We ran DFT-PBEsol on a (110) slab of IrCoCuAl (around 8 angstroms thick, outermost aluminum swapped out for ruthenium) and found that its net magnetic moment μ is 0.45 Bohr magnetons per atom. When LuCoH₃(100) (space group Cmcm, #63) (3.5 Å slab) is calculated with HSEsol, the net magnetic moment μ is 0.20 Bohr magnetons per atom. When the (100) surface of CoNi4 (space group I4/m) (8.2 Å film) is calculated with HISS (remark: doubtful: the cells may be in different spin or electronic states, so their differences needn't come from the stated change), the net magnetic moment μ is 1.11 Bohr magnetons per atom. When Mn₂Fe₄Co (space group C2, #5) is calculated with DFT-r2SCAN, the net magnetic moment μ is 2.88 Bohr magnetons per atom. We ran HISS on NaVF₄(001) (space group P2₁/c, #14) (7.3 Å slab) and found that its net magnetic moment μ is 0.33 Bohr magnetons per atom. We ran TASK on Np₂Se₅ (space group P4₂/nmc, #137) (remark: doubtful: the k-mesh, or the interpolation on it, may be too coarse) and found that its net magnetic moment μ is 0.99 Bohr magnetons per atom. We ran DFT-HSE06 on a 2D form of CrMnSe₄ (space group P2/m, #10) (1L) and found that its net magnetic moment μ is 0.90 Bohr magnetons per atom. We ran DFT-PBEsol on SrCuMnSe₃ (space group P2₁/m, #11) and found that its net magnetic moment μ is 0.67 Bohr magnetons per atom. When a 2D form of O3-cobalt(IV) oxide (1L) is calculated with rVV10, the net magnetic moment μ is 0.33 Bohr magnetons per atom. When ZrTi₂Fe₃(110) (space group P4/mmm, #123) (4.2 Å slab) is calculated with BEEF-vdW (remark: doubtful), the net magnetic moment μ is 0.32 Bohr magnetons per atom. When FeCoPt(100) (space group I4mm, #107) (6.7 Å slab) is calculated with DFT-HSE06, the net magnetic moment μ is 1.92 Bohr magnetons per atom. When ordered Sr₀.₅Ca₀.₅MgCoGa₂ (space group P4/mmm, #123) is calculated with DFT-HSE06, the net magnetic moment μ is 0.23 Bohr magnetons per atom.